First-principles data

Task: estimate the r²SCAN result for interstitial C at the Lomer edge dislocation in C (space group Fd-3m) (Burgers vector 1/2⟨110⟩, line along ⟨110⟩, glide plane (001), core structure: 5/7 ring, one defect per 10.1 Å of line) (remark: the crystal between the cell's cores is strongly sheared).
Answer: distance of its best site from the core's centre (charge 0) 0.9 Å and excess Voronoi volume of its best site in the clean core (charge 0) 14.1 %

Q: What does HSE06 (relaxed in HSE06) give for the O-site Cl dopant in a-InGaZnO₄ (O site with Zn–O = 1.96 Å and In–O = 2.03, 2.08 Å before defect formation) (remark: a learned potential made the glass; not checked against measurements; one site in one model)?
A: The Fermi level, counted upwards from the conduction band minimum, at which the ion takes two electrons and parts into a neutral O vacancy and a distant ion (charge +1) is 0.15 eV.

Task: estimate the harmonic transition-state theory on optB88-vdW//rev-vdW-DF2 result for the step CH₃CH₂I* → C₂H₅* + I* on hfac-precovered Ru(0001) (1.3 hfac/nm²) (1.59 nm² cell, hfac: hexafluoroacetylacetonate) (remark: the same calculation in rev-vdW-DF2 missed its lab check on clean surfaces' barriers; further bonds break past the saddle).
Answer: log10 of the forward rate constant in s⁻¹ (200 °C) 11.3, log10 of the forward rate constant in s⁻¹ (300 °C) 11.5, log10 of the forward rate constant in s⁻¹ (400 °C) 11.7 and log10 of the backward rate constant in s⁻¹ (300 °C, per site at unit coverages) -0.2

Q: What does DD-PBE0 on HSE06 geometries give for Co_Si in zinc-blende Si₀.₅Ge₀.₅ (space group F-43m) (an ordered alloy, charge 0, spin 1/2, about C3v symmetry, nucleus: Si with 4 Ge at 2.39 to 2.40 Å, 7.84 Å from the atom with the most spin, mean of 3 alike) (remark: may be spin-contaminated; the isotropic part lacks core polarization)?
A: The isotropic ²⁹Si hyperfine coupling a is -4.71 MHz and the axial ²⁹Si hyperfine coupling b (A∥ = a + 2b) is -0.67 MHz.